{"compound": "Gd2O3", "space_group": "R-3c", "method": "MACE-MPA-0 (machine-learned potential)", "formation energy [eV/atom]": -3.59, "lab value": "Gd2O3 (phase not stated): formation enthalpy -1816 kJ/mol (from heat of combustion of Gd metal, per Gd atom)"}
{"compound": "Be2MgS2Se", "space_group": "Cc", "method": "PET-OMat-S (machine-learned potential)", "formation energy [eV/atom]": -1.06}
{"compound": "Ir3MoRu3Ta", "space_group": "P-6m2", "method": "HSE06", "remark": "doubtful: it includes the strain energy of another functional's geometry", "formation energy [eV/atom]": -0.46}
{"compound": "HfPtS2", "space_group": "R-3m", "method": "r²SCAN", "formation energy [eV/atom]": -1.01}
{"compound": "Al2MgSe4", "space_group": "R-3m", "method": "rVV10", "formation energy [eV/atom]": -0.96}
{"compound": "Sc2RhAu", "space_group": "P4/mmm", "method": "RPA@r²SCAN", "formation energy [eV/atom]": -0.89}
{"compound": "MgRh2O6", "space_group": "P-31m", "method": "MS1", "formation energy [eV/atom]": -1.10}
{"compound": "AlO4Ta", "space_group": "I41md", "method": "HSE06", "formation energy [eV/atom]": -3.04}